DFT results

Q: What does DFT-PBEsol give for Ag-for-Si substitution at the (011) twin interface in MnP-type NiSi (areal solute density 1/0.66 nm⁻²) (remark: not checked against measurements)?
A: The impurity segregation energy at the most favourable site with respect to a substitutional lattice site in bulk NiSi (negative = exothermic) is 0.09 eV.